| formula | symmetry | case | theory | result |
|---|---|---|---|---|
| Ba1 F1 Mg1 N1 | P4/nmm | - | r²SCAN | volumetric mass density 4.779 g cm⁻³; mean distance to the closest neighbouring atom 2.372 Å; unit-cell edge length a 3.880 Å; lattice parameter c 8.987 Å; mean distance between the nitrogen site and the 4 closest atoms 2.160 Å |
| Ca4La2AlInO2 | I4/mmm | - | TM | mean atomic volume 23.7 Å³ per atom |
| Cs2 F1 H2 I3 | Fmm2 | - | G0W0+BSE | Eb^exc of the direct-exciton ground state 0.699 eV; E_opt (first bright exciton) 5.096 eV; index of refraction at 589 nm (excitons included) 1.751 |
| Ag1 Co2 Cu1 O4 | P-6m2 | - | GGA-PBEsol | lowest Γ-point phonon frequency excluding acoustic modes (imaginary reported as negative) 51.75 1/cm |
| As1 Ga4 N1 P2 | Pmm2 | - | r2SCAN+rVV10+SOC | mean atomic volume 18.1 Å³ per atom |
| Ag3 Rb1 Te2 | P-3m1 | (0001) in-plane biaxial strain of +1.6% | r2SCAN+D4 | ΔE vs. the undeformed cell 1.292 meV atom⁻¹; average in-plane normal stress (+ tensile, − compressive) 0.353 GPa |
| ZrTiNi | P4/nmm | on the lattice of ZrTiPd | r²SCAN | lowest Γ-point phonon frequency excluding acoustic modes (imaginary reported as negative) 46.67 1/cm |
| Pb5 S1 Se4 | I4/mmm | - | MACE-MPA-0 (machine-learned potential) | VRH shear modulus G 22.11 GPa; E_Hill 56.89 GPa; C11 72.02 GPa; C12 43.48 GPa; C13 17.36 GPa; C33 99.36 GPa |